Computed values

Calculations on the band of the rock of CH3 bonded to C (mixed with the C-C stretch of CH3 bonded to C; wag of CH2 bonded to C and three Mo; the 3rd highest in wavenumber of 5 such; one mode per cell) at the reacting site after the step ZnEt2 → ZnEt* + Et* on clean Mo(110) surface (cell area 1.1 nm²) with rev-vdW-DF2 (remark: not checked against measurements; the product may have lower forms) yield an infrared band strength per cell for out-of-plane polarisation of 0.0 km/mol.